WV$_{9}$ (space group P2$_{1}$/m), (010) facet, d$_{slab}$ = 6.3 Å; r²SCAN+SOC; density of states within about 0.2 eV of the Fermi level 1.422 states/eV per atom
TaMoS2Se2 (space group P2/m), sheet, 1 layer; N12; density of states within about 0.2 eV of the Fermi level 0.536 states/eV per atom
Co$_{5}$Nb (space group Cmmm), (100) facet, d$_{slab}$ = 5.3 Å; PBEsol; density of states within about 0.2 eV of the Fermi level 1.524 states/eV per atom; spin polarisation near the Fermi level -64.81 %; largest spin moment on one atom 1.713 μB
VSnPtS6 (space group Cm); rVV10; density of states within about 0.2 eV of the Fermi level 0.452 states/eV per atom; spin polarisation near the Fermi level 83.03 %; largest spin moment on one atom 1.102 μB
Co$_{6}$BaAs$_{4}$ (space group I4/mmm), (101) facet, d$_{slab}$ = 11.2 Å; PBEsol; density of states within about 0.2 eV of the Fermi level 0.815 states/eV per atom; spin polarisation near the Fermi level -21.11 %; largest spin moment on one atom 0.769 μB
Cu$_{3}$Ir (space group P6$_{3}$/mmc); PBEsol; density of states within about 0.2 eV of the Fermi level 0.949 states/eV per atom; shear modulus (Hill average) 39.05 GPa; Young's modulus (Hill average) 110.4 GPa; elastic constant C11 272.9 GPa; elastic constant C12 234.1 GPa; elastic constant C13 135.4 GPa
ScZrTiAl (space group P4/nmm), (100) surface, 4.2 Å film; PBEsol; density of states within about 0.2 eV of the Fermi level 1.494 states/eV per atom
Ni$_{2}$Co$_{6}$Fe (space group Immm), (110) facet, d$_{slab}$ = 9.3 Å; LDA; density of states within about 0.2 eV of the Fermi level 1.273 states/eV per atom; largest spin moment on one atom 2.735 μB
Ti3Nb2Ru5 (space group P4/mmm), (101) surface, 12.0 Å film; vdW-DF3-opt2; density of states within about 0.2 eV of the Fermi level 0.505 states/eV per atom
Y$_{2}$TeSe (space group P4mm), (110) facet, d$_{slab}$ = 8.7 Å; vdW-DF3-opt1; density of states within about 0.2 eV of the Fermi level 0.479 states/eV per atom
VZr$_{3}$S$_{8}$ (space group R$\bar{3}$m), nanosheet, thickness of 2 layers; PBEsol+SOC; density of states within about 0.2 eV of the Fermi level 0.386 states/eV per atom; largest spin moment on one atom 1.008 μB; largest orbital moment on one atom, in size 0.026 μB
Zn$_{4}$Pt$_{5}$Sc (space group P4/mmm); HSEsol; density of states within about 0.2 eV of the Fermi level 0.244 states/eV per atom
PtIr$_{8}$ (space group I4/mmm), (100) facet, d$_{slab}$ = 4.1 Å; PBEsol; density of states within about 0.2 eV of the Fermi level 1.778 states/eV per atom
Ir$_{5}$Cr (space group P$\bar{6}$2m); PBEsol; density of states within about 0.2 eV of the Fermi level 0.796 states/eV per atom; shear modulus (Hill average) 177.3 GPa; Young's modulus (Hill average) 459.1 GPa; elastic constant C11 651.6 GPa; elastic constant C12 230.2 GPa; elastic constant C13 224.4 GPa
Co$_{2}$Sc$_{2}$Si (space group Immm), (100) facet, d$_{slab}$ = 5.6 Å; r2SCAN; density of states within about 0.2 eV of the Fermi level 0.790 states/eV per atom
Au$_{6}$Zr$_{2}$Sc (space group C2/m), (100) facet, d$_{slab}$ = 6.5 Å; HSE12s; density of states within about 0.2 eV of the Fermi level 0.508 states/eV per atom